DFT results

PBEsol ΔSCF on r2SCAN+rVV10 geometries run on adsorbate-free (111) surface of CoSi2 with Si/Co/Si as its top three atomic layers, surface Co atom (bonded to 7 Si, and to C of the adsorbate; 0.5 Å below the adsorbate-free surface's top heavy atom) beside reacted HCOOH (split into OH (on Si) and CHO (on Co and Si)), areal coverage of 0.91 per square nanometer (remark: its lab check passed, but had no case like this; its calibration, in a metal, may not carry over; other products may be lower) finished: Co 2p3/2 core-level binding energy (CLBE, Fermi-level reference, aligned to one measured peak) = 778.98 eV